* SrLaCu4Si4 [Cmmm]: WC (remark: doubtful: it includes the strain energy of another functional's geometry) mixing enthalpy with respect to I4/mmm SrCu2Si2 and I4/mmm LaCu2Si2 2.144 meV atom⁻¹